DFT results

Formula	Theory	Result
individual Bi atom on the (211) surface of W	DFT-PBEsol	d_min(adatom–W) at the saddle point of the lowest-energy hopping path 2.87 Å; elevation above the unadsorbed surface's outermost atom at the activated state of the easiest hop 1.72 Å; Bader charge at the saddle point of the lowest-barrier hop -0.15 e; adatom spin moment magnitude (Hirshfeld) at the lowest-barrier hopping saddle point 0.00 μB
a single In adatom on bare WC(0001), ending in W	r2SCAN+rVV10	adatom–W bond length (shortest) at the most stable site 3.05 Å; vertical adatom height in the most favourable adsorption site, referenced to the clean surface's outermost atom 2.55 Å; atoms-in-molecules (AIM) charge at the lowest-energy site 0.25 e; unsigned Hirshfeld spin moment of the adatom in its ground-state adsorption site 0.00 μB